crystal & symmetry & theory & unscreened plasma frequency [eV] & square root of the mean-square Fermi velocity [×10⁵ m/s] & product of electrical resistivity ρ and carrier mean free path λ [×10⁻¹⁶ Ω m²] & minimum unscreened plasma frequency [eV] & maximum plasma energy ħω_p [eV] & ρλ product along the best axis [×10⁻¹⁶ Ω m²] \\
\hline
Ta$_4$NbV & C2/m & r2SCAN & 3.70 & 2.88 & 11.5 & 3.60 & 3.77 & 10.9 \\